{"compound": "Sc4GaTe3", "space_group": "P2/c", "method": "DFT-r2SCAN", "heat of formation [eV per atom]": -1.17}